| Formula | Case | Method | Remark | Result |
|---|---|---|---|---|
| hydroxyl-terminated α-Al₂O₃(0001), 15.3 bridging OH per nm² | reaction O-AlMe2* + H2O → O-AlMe(OH)* + CH4 (co-reactant's ligand exchange; following O-H* + AlMe3 → O-AlMe2* + CH4; the grafted Al is bonded to one O and one OH of the surface), periodic surface cell, 1.37 nm² | r2SCAN+rVV10 | - | H-C distance at the transition state (a bond that the reaction forms) 1.52 Å; Al-O distance at the transition state (a bond that the reaction forms) 1.93 Å; O-H distance at the transition state (a bond that the reaction breaks) 1.15 Å; Al-C distance at the transition state (a bond that the reaction breaks) 2.28 Å; lower bound on the transition state's imaginary frequency 891 cm-1 |
| methyl-functionalized amorphous SiO₂ (model of SiOCH) with 2.8 Si-CH₃/nm² and 1.4 OH/nm² | reaction O-H* + AlHMe2 → O-AlHMe* + CH4 (AlHMe2 = hydridodimethylaluminium), simulation cell cross-section 1.45 nm² | r2SCAN+rVV10 | one patch of a glass that a learned potential made; the slab may have a lower form | H-C distance at the transition state (a bond that the reaction forms) 1.57 Å; Al-O distance at the transition state (a bond that the reaction forms) 1.91 Å; O-H distance at the transition state (a bond that the reaction breaks) 1.13 Å; Al-C distance at the transition state (a bond that the reaction breaks) 2.09 Å; lower bound on the transition state's imaginary frequency 874 cm-1 |
| hydroxylated monoclinic ZrO2(-111), with 2.3 terminal OH, 2.3 bridging OH and 2.3 H2O per nm² | reaction O-H* + GaMe3 → O-GaMe2* + CH4 (first ligand exchange), 1.33 nm² cell | r2SCAN+rVV10 | - | H-C distance at the transition state (a bond that the reaction forms) 1.36 Å; Ga-O distance at the transition state (a bond that the reaction forms) 3.05 Å; O-H distance at the transition state (a bond that the reaction breaks) 1.29 Å; Ga-C distance at the transition state (a bond that the reaction breaks) 2.17 Å; lower bound on the transition state's imaginary frequency 1031 cm-1 |
| NH₂/NH-terminated amorphous Si₃N₄ (4.3 NH₂/nm², 4.3 NH/nm²) | reaction C3H7Cl2Si* + H* → C3H8 + Cl2Si* at a full inhibitor layer of trichloro(propyl)silane (bound by Si(nPr)Cl3 + H* → SiC3H7Cl2* + HCl; 2.6 per nm²), simulation cell cross-section 1.16 nm² | r2SCAN+rVV10 | one patch of a glass that a learned potential made; the slab has a lower form | H-C distance at the transition state (a bond that the reaction forms) 1.26 Å; Si-C distance at the transition state (a bond that the reaction breaks) 2.22 Å; N-H distance at the transition state (a bond that the reaction breaks) 1.47 Å; lower bound on the transition state's imaginary frequency 954 cm-1 |
| amorphous Ta₂O₅ surface with an OH density of 4.7 nm⁻² | reaction O-H* + AlEt3 → O-AlEt2* + C2H6 (first ligand exchange), periodic surface cell, 1.27 nm² | r2SCAN+rVV10 | one patch of a glass that a learned potential made | H-C distance at the transition state (a bond that the reaction forms) 1.53 Å; Al-O distance at the transition state (a bond that the reaction forms) 1.85 Å; O-H distance at the transition state (a bond that the reaction breaks) 1.15 Å; Al-C distance at the transition state (a bond that the reaction breaks) 2.11 Å; lower bound on the transition state's imaginary frequency 635 cm-1 |